DFT results

Compound	Case	Functional	Remark	Result
amorphous SiO2 with 4.1 OH per nm²	reaction O-[C8H11O2Si]* + HfCp(NMe2)3 → O-Hf(C5H5)(NMe2)2* + [C8H11O2Si]NMe2 (HfCp(NMe2)3 = (cyclopentadienyl)tris(dimethylamido)hafnium) at a full inhibitor layer of trimethoxy(phenyl)silane (bound by SiPh(OMe)3 + H* → SiC8H11O2* + CH4O; 2.1 per nm²), 1.45 nm² cell, gas at 10 Pa	transition-state theory on ωB97M-V//r2SCAN+rVV10	not checked against measurements; one patch of a glass that a learned potential made; the slab has a lower form; with estimated vibrations	base-10 logarithm of the per-site net rate in s⁻¹ at 150 °C, assuming no competing reactions -25.1; base-10 logarithm of the per-site net rate in s⁻¹ at 250 °C, assuming no competing reactions -21.6; base-10 logarithm of the per-site net rate in s⁻¹ at 350 °C, assuming no competing reactions -19.2
a-Si3N4 with an areal density of 4.3 per nm² for NH2 and 4.3 per nm² for NH	reaction C4H7O2* + H2 → nPrCOOH + H* at a full inhibitor layer of butanoic acid (bound by nPrCOOH + NH2* → C4H7O2* + NH3; 4.3 per nm²), supercell area 1.16 nm², p_gas = 10 Pa	transition-state theory on ωB97M-V//r2SCAN+rVV10	r2SCAN+rVV10 missed its lab check on layers' densities and losses; its edge-sharing tetrahedra may be unusually reactive; one patch of a glass that a learned potential made; the loss may only thin the layer; the slab has a lower form	base-10 logarithm of the per-site net rate in s⁻¹ at 150 °C, assuming no competing reactions -22.7; base-10 logarithm of the per-site net rate in s⁻¹ at 250 °C, assuming no competing reactions -18.0; base-10 logarithm of the per-site net rate in s⁻¹ at 350 °C, assuming no competing reactions -14.7; base-10 logarithm of the per-site net rate in s⁻¹ at 450 °C, assuming no competing reactions -12.4